LAK ΔSCF on r2SCAN geometries predicts that an In atom (with a share of the trapped electrons; neighbours O at 2.12, 2.13, 2.14 and 2.34 Å; nearest metal In at 3.00 Å; 1.79 Å from the defect) at an O vacancy (charge 0; the missing O was bonded to 3 In; nearest metals In at 1.8 Å, In at 2.2 Å, In at 2.3 Å, In at 2.8 Å and Ga at 3.8 Å) in amorphous ternary oxide containing indium and gallium in a mole ratio of 3 to 1 (remark: not checked against measurements; a learned potential made the glass) has a core-level In 3d binding-energy shift (relative to its element's mean in the defect-free film) of -0.25 eV. LAK ΔSCF on r2SCAN geometries gives an In atom (neighbours O at 2.06, 2.12, 2.18, 2.31 and 2.63 Å; H at 1.76 Å; nearest metal Ga at 3.12 Å; 1.76 Å from the defect) at an O vacancy holding two H (charge +2; as one H on metal and a hydroxyl; the missing O was bonded to 2 In, 1 Ga and 1 Zn; nearest metals Zn at 2.0 Å, Ga at 2.1 Å, In at 2.5 Å, In at 2.9 Å and Ga at 3.2 Å) in amorphous In-Ga-Zn-O (In:Ga:Zn = 1:2:1) (remark: not checked against measurements; a learned potential made the glass; without the cell's charged background, about 0.2 eV higher per unit of positive charge) a core-level In 3d binding-energy shift (relative to its element's mean in the defect-free film) of 0.08 eV. r2SCAN ΔSCF predicts that a random atom in amorphous In-Ga-Zn oxide (In:Ga:Zn = 2:1:1) (defect-free) (remark: not checked against measurements; a learned potential made the glass) has a core-level In 3d binding-energy shift (relative to its element's mean in the defect-free film, mean over 14 sites) of 0.01 eV, a core-level In 3d binding-energy shift (relative to its element's mean in the defect-free film, lowest of 14 sites) of -0.36 eV, a core-level In 3d binding-energy shift (relative to its element's mean in the defect-free film, highest of 14 sites) of 0.73 eV, a scatter (1σ) of the core-level In 3d binding-energy shift (over 14 sites) of 0.29 eV, a core-level In 3d binding-energy shift (relative to its element's mean in the defect-free film, mean over the 6 sites where it's bonded to 5 O) of 0.11 eV and a core-level In 3d binding-energy shift (relative to its element's mean in the defect-free film, mean over the 8 sites where it's bonded to 6 O) of -0.07 eV. LAK ΔSCF on r2SCAN geometries gives an In atom (with a share of the trapped electrons; neighbours O at 2.07, 2.28, 2.29 and 2.37 Å; nearest metal Zn at 2.73 Å; 2.83 Å from the defect) at interstitial H (charge -1; as a hydroxyl; nearest metals Zn at 2.4 Å, Ga at 2.4 Å, Ga at 2.5 Å, Ga at 2.6 Å and In at 2.7 Å) in a-InGaZnO4 (low density, 5.53 g/cc) (remark: not checked against measurements; a learned potential made the glass; metals trap two of the electrons, and in HSE06 such forms are almost never as stable as charge +1; includes a lasting rearrangement of the glass; without the cell's charged background, about 0.2 eV higher per unit of positive charge) a core-level In 3d binding-energy shift (relative to its element's mean in the defect-free film) of -0.44 eV. HSE06 ΔSCF on r2SCAN geometries predicts that an In atom (with a share of the trapped electrons; neighbours O at 2.20, 2.20, 2.25 and 2.46 Å; nearest metal Zn at 2.85 Å; 3.07 Å from the defect) at interstitial H (charge -1; as a hydroxyl; nearest metals Zn at 2.3 Å, Zn at 2.4 Å, Zn at 2.4 Å, Zn at 2.5 Å and In at 2.8 Å) in amorphous ternary oxide containing indium and zinc in a mole ratio of 1 to 5 (remark: not checked against measurements; a learned potential made the glass; it may ionize in a larger cell; metals trap two of the electrons, and in HSE06 such forms are almost never as stable as charge +1; without the cell's charged background, about 0.2 eV higher per unit of positive charge) has a core-level In 3d binding-energy shift (relative to its element's mean in the defect-free film) of -0.54 eV. r2SCAN ΔSCF predicts that an In atom (neighbours O at 2.13, 2.14, 2.18, 2.20, 2.20 and 2.26 Å; nearest metal Ga at 3.04 Å; 3.17 Å from the defect) at interstitial H (charge +1; as a hydroxyl; nearest metals Ga at 2.4 Å, In at 2.7 Å, Ga at 2.8 Å, In at 2.8 Å and In at 2.8 Å) in amorphous In-Ga-Zn-O (In:Ga:Zn = 4:2:3) (remark: not checked against measurements; a learned potential made the glass; without the cell's charged background, about 0.2 eV higher per unit of positive charge) has a core-level In 3d binding-energy shift (relative to its element's mean in the defect-free film) of -0.42 eV. HSE06 ΔSCF on r2SCAN geometries gives an In atom (with a share of the trapped electrons; neighbours O at 2.14, 2.18 and 2.20 Å; nearest metal In at 2.84 Å; 4.04 Å from the defect) at interstitial H (charge -1; as a hydroxyl; nearest metals Zn at 2.5 Å, Zn at 2.6 Å, Zn at 2.6 Å, In at 2.9 Å and In at 2.9 Å) in amorphous In-Ga-Zn oxide (In:Ga:Zn = 5:1:3) (remark: not checked against measurements; a learned potential made the glass; metals trap two of the electrons, and in HSE06 such forms are almost never as stable as charge +1; includes a lasting rearrangement of the glass; without the cell's charged background, about 0.2 eV higher per unit of positive charge) a core-level In 3d binding-energy shift (relative to its element's mean in the defect-free film) of 0.00 eV. HSE06 ΔSCF on r2SCAN geometries gives an In atom (with a share of the trapped electrons; neighbours O at 2.21, 2.27, 2.36 and 2.41 Å; nearest metal Zn at 2.82 Å; 1.48 Å from the defect) at an O vacancy (charge 0; the missing O was bonded to 1 In and 3 Zn; nearest metals In at 1.5 Å, Zn at 1.7 Å, Zn at 2.4 Å, Zn at 2.4 Å and In at 3.4 Å) in amorphous ternary oxide containing indium and zinc in a mole ratio of 1 to 1 (remark: not checked against measurements; a learned potential made the glass) a core-level In 3d binding-energy shift (relative to its element's mean in the defect-free film) of -0.22 eV. PBEsol ΔSCF on HSE06 geometries predicts that an In atom (bonded to 5 O at 2.04 to 2.50 Å; 4.6 Å into the amorphous InGaZn4O7 from the interface) in a stack of non-crystalline Al2O3 layer over a non-crystalline InGaZn4O7 underlayer (remark: atoms' shifts narrowly missed their lab check; one small model of the interface) has a core-level In 3d binding-energy shift (relative to the mean line inside the amorphous InGaZn4O7) of 0.37 eV, an initial-state part of the In 3d shift (relative to the mean line inside the amorphous InGaZn4O7) of 0.38 eV and a final-state (screening) part of the In 3d shift (relative to the mean line inside the amorphous InGaZn4O7) of -0.01 eV. LAK ΔSCF on r2SCAN geometries gives an In atom (neighbours O at 2.05, 2.09, 2.16, 2.22 and 2.23 Å; nearest metal In at 3.29 Å; 1.92 Å from the defect) at an O vacancy (charge +2; the missing O was bonded to 3 In; nearest metals In at 1.9 Å, In at 2.3 Å, In at 2.4 Å, In at 3.1 Å and Ga at 3.2 Å) in amorphous In-Ga oxide (In:Ga = 1:1) (remark: not checked against measurements; a learned potential made the glass; without the cell's charged background, about 0.2 eV higher per unit of positive charge) a core-level In 3d binding-energy shift (relative to its element's mean in the defect-free film) of 0.18 eV. LAK ΔSCF on r2SCAN geometries predicts that an In atom (with a share of the trapped electrons; neighbours O at 2.10, 2.15, 2.18 and 2.33 Å; nearest metal In at 3.04 Å; 5.82 Å from the defect) at interstitial H (charge -1; as a hydroxyl; nearest metals Ga at 2.4 Å, In at 2.6 Å, In at 2.7 Å, In at 2.8 Å and In at 3.2 Å) in amorphous In-Ga-Zn oxide (In:Ga:Zn = 4:1:1) (remark: not checked against measurements; a learned potential made the glass; metals trap two of the electrons, and in HSE06 such forms are almost never as stable as charge +1; includes a lasting rearrangement of the glass; without the cell's charged background, about 0.2 eV higher per unit of positive charge) has a core-level In 3d binding-energy shift (relative to its element's mean in the defect-free film) of -0.51 eV. LAK ΔSCF on r2SCAN geometries gives an In atom (neighbours O at 2.08, 2.13, 2.13 and 2.13 Å; H at 1.83 Å; nearest metal In at 3.07 Å; 1.83 Å from the defect) at an O vacancy holding one H (charge +1; as H on metal; the missing O was bonded to 3 In; nearest metals In at 2.0 Å, In at 2.3 Å, In at 2.4 Å, In at 3.1 Å and In at 3.6 Å) in amorphous In-Ga-Zn oxide (In:Ga:Zn = 10:1:1) (remark: not checked against measurements; a learned potential made the glass; without the cell's charged background, about 0.2 eV higher per unit of positive charge) a core-level In 3d binding-energy shift (relative to its element's mean in the defect-free film) of 0.11 eV. r2SCAN ΔSCF gives an In atom (with a share of the trapped electrons; neighbours O at 2.17, 2.17 and 2.43 Å; nearest metal Zn at 2.70 Å; 1.08 Å from the defect) at an O vacancy (charge 0; the missing O was bonded to 1 In, 1 Ga and 1 Zn; nearest metals In at 1.1 Å, Zn at 1.8 Å, Ga at 2.9 Å, Zn at 3.1 Å and Zn at 3.3 Å) in amorphous In-Ga-Zn-O (In:Ga:Zn = 1:1:4) (remark: not checked against measurements; a learned potential made the glass) a core-level In 3d binding-energy shift (relative to its element's mean in the defect-free film) of 0.22 eV. r2SCAN ΔSCF predicts that an In atom (with a share of the trapped electrons; neighbours O at 2.12, 2.16 and 2.32 Å; nearest metal In at 2.82 Å; 2.87 Å from the defect) at interstitial H (charge -1; as a hydroxyl; nearest metals In at 2.4 Å, In at 2.6 Å, In at 2.6 Å, In at 2.9 Å and In at 3.0 Å) in amorphous ternary oxide containing indium and zinc in a mole ratio of 5 to 1 (remark: not checked against measurements; a learned potential made the glass; it may ionize in a larger cell; metals trap two of the electrons, and in HSE06 such forms are almost never as stable as charge +1; includes a lasting rearrangement of the glass; without the cell's charged background, about 0.2 eV higher per unit of positive charge) has a core-level In 3d binding-energy shift (relative to its element's mean in the defect-free film) of -0.14 eV. r2SCAN ΔSCF gives an In atom (neighbours O at 2.09, 2.17, 2.18, 2.21, 2.34 and 2.54 Å; nearest metal Zn at 3.07 Å; 3.59 Å from the defect) at an O vacancy (charge +2; the missing O was bonded to 2 In and 2 Zn; nearest metals In at 2.4 Å, Zn at 2.7 Å, In at 2.8 Å, Zn at 3.2 Å and In at 3.6 Å) in amorphous In-Ga-Zn-O (In:Ga:Zn = 2:1:2) (remark: not checked against measurements; a learned potential made the glass; includes a lasting rearrangement of the glass; without the cell's charged background, about 0.2 eV higher per unit of positive charge) a core-level In 3d binding-energy shift (relative to its element's mean in the defect-free film) of 0.34 eV. r2SCAN ΔSCF predicts that an O_P center in InP (charge +1, atom: In with 1 O at 2.34 Å and 3 P at 2.57 Å, 2.3 Å from the defect) (remark: such values missed their lab check, which had only other elements; one k-point can split like atoms by about 0.3 eV) has a core-level In 3d binding-energy shift (relative to the perfect crystal) of 0.68 eV, an initial-state part of the In 3d shift (relative to the perfect crystal) of 0.59 eV and a final-state (screening) part of the In 3d shift (relative to the perfect crystal) of 0.09 eV. HSE06 ΔSCF on r2SCAN geometries predicts that an In atom (with a share of the trapped electrons; neighbours O at 2.13, 2.14, 2.18 and 2.22 Å; nearest metal In at 3.24 Å; 1.91 Å from the defect) at an O vacancy (charge 0; the missing O was bonded to 3 In; nearest metals In at 1.9 Å, In at 1.9 Å, In at 2.0 Å, Ga at 3.5 Å and In at 3.8 Å) in amorphous In-Ga-Zn-O (In:Ga:Zn = 3:1:1) (remark: not checked against measurements; a learned potential made the glass) has a core-level In 3d binding-energy shift (relative to its element's mean in the defect-free film) of 0.05 eV. LAK ΔSCF on r2SCAN geometries predicts that an In atom (with a share of the trapped electrons; neighbours O at 2.11, 2.19 and 2.33 Å; nearest metal Ga at 2.99 Å; 2.05 Å from the defect) at an O vacancy holding one H (charge -1; as H on metal; the missing O was bonded to 2 In and 1 Ga; nearest metals Ga at 1.8 Å, In at 1.8 Å, In at 2.0 Å, Ga at 3.2 Å and Ga at 3.2 Å) in amorphous In-Ga-Zn oxide (In:Ga:Zn = 1:3:2) (remark: not checked against measurements; a learned potential made the glass; it may ionize in a larger cell; metals trap two of the electrons, and in HSE06 such forms are almost never as stable as charge +1; without the cell's charged background, about 0.2 eV higher per unit of positive charge) has a core-level In 3d binding-energy shift (relative to its element's mean in the defect-free film) of -0.95 eV. r2SCAN ΔSCF gives a random atom in amorphous In-Ga-Zn oxide (In:Ga:Zn = 5:1:6) (defect-free) (remark: not checked against measurements; a learned potential made the glass) a core-level In 3d binding-energy shift (relative to its element's mean in the defect-free film, mean over 8 sites) of -0.04 eV, a core-level In 3d binding-energy shift (relative to its element's mean in the defect-free film, lowest of 8 sites) of -0.38 eV, a core-level In 3d binding-energy shift (relative to its element's mean in the defect-free film, highest of 8 sites) of 0.16 eV, a scatter (1σ) of the core-level In 3d binding-energy shift (over 8 sites) of 0.19 eV, a core-level In 3d binding-energy shift (relative to its element's mean in the defect-free film, mean over the 4 sites where it's bonded to 5 O) of -0.02 eV and a core-level In 3d binding-energy shift (relative to its element's mean in the defect-free film, mean over the 4 sites where it's bonded to 6 O) of -0.06 eV. HSE06 ΔSCF predicts that an In atom (bonded to 4 As at 2.62 to 2.63 Å; 2.2 Å into the In0.5Ga0.5As from the interface) in a stack of coherently strained In0.5Ga0.5As on InP(001) (remark: atoms' shifts narrowly missed their lab check; one small model of the interface; the alloy is an ordered stand-in) has a core-level In 3d binding-energy shift (relative to the mean line inside the In0.5Ga0.5As) of 0.03 eV. HSE06 ΔSCF on r2SCAN geometries gives an In atom (neighbours O at 2.07, 2.09, 2.11, 2.18 and 2.21 Å; nearest metal In at 3.17 Å; 2.94 Å from the defect) at interstitial H (charge +1; as a hydroxyl; nearest metals Zn at 2.2 Å, Ga at 2.5 Å, In at 2.6 Å, In at 2.9 Å and In at 2.9 Å) in amorphous In-Ga-Zn-O (In:Ga:Zn = 3:1:2) (remark: not checked against measurements; a learned potential made the glass; without the cell's charged background, about 0.2 eV higher per unit of positive charge) a core-level In 3d binding-energy shift (relative to its element's mean in the defect-free film) of 0.05 eV. r2SCAN ΔSCF predicts that an In atom (neighbours O at 2.03, 2.14, 2.34 and 2.59 Å; H at 1.73 Å; nearest metal Zn at 3.16 Å; 1.73 Å from the defect) at an O vacancy holding one H (charge -1; as H on metal; the missing O was bonded to 1 In and 2 Zn; nearest metals Zn at 1.8 Å, In at 2.1 Å, Zn at 2.8 Å, Zn at 2.8 Å and Zn at 3.0 Å) in amorphous In-Ga-Zn-O (In:Ga:Zn = 1:3:6) (remark: not checked against measurements; a learned potential made the glass; it may ionize in a larger cell; metals trap two of the electrons, and in HSE06 such forms are almost never as stable as charge +1; without the cell's charged background, about 0.2 eV higher per unit of positive charge) has a core-level In 3d binding-energy shift (relative to its element's mean in the defect-free film) of 0.04 eV. LAK ΔSCF on r2SCAN geometries predicts that an In atom (with a share of the trapped electrons; neighbours O at 2.15, 2.17, 2.51 and 2.52 Å; nearest metal In at 3.09 Å; 1.71 Å from the defect) at an O vacancy (charge 0; the missing O was bonded to 3 In; nearest metals In at 1.7 Å, In at 2.1 Å, In at 2.3 Å, In at 3.3 Å and In at 4.0 Å) in amorphous form of In2O3 (remark: not checked against measurements; a learned potential made the glass; the structure isn't a minimum in HSE06; it may ionize in a larger cell) has a core-level In 3d binding-energy shift (relative to its element's mean in the defect-free film) of -0.35 eV. LAK ΔSCF on r2SCAN geometries gives an In atom (with a share of the trapped electrons; neighbours O at 2.32, 2.38 and 2.38 Å; nearest metal In at 3.21 Å; 2.25 Å from the defect) at an O vacancy holding one H (charge -1; as H on metal; the missing O was bonded to 2 In and 1 Ga; nearest metals Ga at 1.8 Å, In at 2.2 Å, In at 2.2 Å, Ga at 3.4 Å and In at 3.5 Å) in amorphous In-Ga-Zn-O (In:Ga:Zn = 2:3:1) (remark: not checked against measurements; a learned potential made the glass; it may ionize in a larger cell; metals trap two of the electrons, and in HSE06 such forms are almost never as stable as charge +1; includes a lasting rearrangement of the glass; without the cell's charged background, about 0.2 eV higher per unit of positive charge) a core-level In 3d binding-energy shift (relative to its element's mean in the defect-free film) of -0.69 eV.